We ran optB86b-vdW on a bilayer of GaSe-type Ga2SSe (S-Ga-Ga-Se from the bottom) on HfS2 in AbC CbbC stacking (sites lettered from the bottom, anions in capitals, strained to a common lattice) (remark: not checked against measurements) and found that its Δφ (electrostatic potential in vacuum, above minus below) is 372.3 mV.
We ran r2SCAN with half a core hole on an O atom (neighbours Zn at 1.98 Å (which has 4 O), In at 2.03 Å (6 O), In at 2.06 Å (5 O)) in amorphous In-Ga-Zn oxide (In:Ga:Zn = 5:1:6) (defect-free, quenched sample 5, 1 eV broadening, energy scale calibrated to ZnO's measured peak) (remark: such values missed their lab check; a learned potential made the glass) and found that its O K-edge absorption onset at a cross section of 0.25 Mb is 530.55 eV, its O K-edge XAS centroid (528–548 eV) is 538.73 eV, its photon energy of the 1st of 4 absorption maxima at the oxygen K edge is 533.2 eV, its absorption peak position E_peak at the O K edge (peak 2 of 4) is 536.8 eV, its O K-edge XANES peak position (peak 3 of 4) is 538.6 eV and its position of the 4th of 4 absorption peaks at the O K edge is 547.2 eV.
When the H adatom on Si-terminated tetragonal MoSi2(112) at an initial I coverage of 6.5 nm⁻² (in-plane cell area 1.24 nm²) is calculated with rev-vdW-DF2 (remark: the surface itself rearranges; the layer rearranges into a lower form than its reference), the net charge of the adsorbed species by Bader analysis is -0.63 e, the adsorption-induced work function change is -0.04 eV and the highest unscaled harmonic adsorbate frequency ω_max is 1570 cm-1.
We ran r2SCAN + a Boltzmann size-effect model on orthorhombic Lu2Ni2Al (space group No. 71) ((100) single crystal, in-plane transport perpendicular to [010], fully diffuse surface scattering (p = 0)) (remark: not checked against measurements; its bulk resistivity comes from a calculation that missed its lab check) and found that its film resistivity ρ at t = 5 nm, T = 295 K is 33.0 uOhm cm, its film resistivity ρ at t = 10 nm, T = 295 K is 27.9 uOhm cm and its film resistivity ρ at t = 20 nm, T = 295 K is 25.0 uOhm cm.